crystal, symmetry, method, hole effective mass at 10° from the normal to the bc plane [m0], "b-axis hole mass mh,b [m0]", effective mass of holes at 10° to the c-axis [m0]
C8H5Cl2NO, P2_1/c, r2SCAN+rVV10, 1.9, 2.0, 29